At the rev-vdW-DF2 level, an atom of hydrogen bound to the silicon-terminated (110) face of Mo₃Si already covered with 4.4 chlorine atoms per square nanometer (surface cell area 1.35 nm²) shows a nearest surface Mo distance from adsorbate H of 1.73 angstrom. At the rev-vdW-DF2 level, atomic H coadsorbed with 3.0 preadsorbed (CH₃)₃CN per nm² on Mo(321) (surface cell area 1.67 nm²) (remark: the layer has a lower arrangement that the search missed; the search may have missed a lower arrangement of the layer) shows a nearest surface Mo distance from adsorbate H of 1.89 angstrom.